formula, system, theory, remark, "E(+5/+4) − EV, with EV of amorphous In2O3 [eV]"
"In-deficient site (V_In) with 2 H added, close to the a-HfO2/a-In2O3 interface", distance from interface 1 into the amorphous In2O3: 3.0 Å, TASK, one site in one model; a metastable level in HSE06; the glass itself may hold the carrier; includes a wider rearrangement of the stack; a broken-symmetry spin state; the same calculation in HSE06 missed its lab check, 0.06